DFT results

gaseous TaO(OH)(OtBu)2⁺, doublet, cation of: bis(tert-butoxo)(hydroxo)oxotantalum by ωB97X-D3(BJ) => minimum Ta–O distance between central atom and ligand 1.810 angstrom, longest Ta(center)–O(ligand) distance 1.921 angstrom, minimum O-Ta-O angle 105 deg, maximum O–Ta–O valence angle 113 deg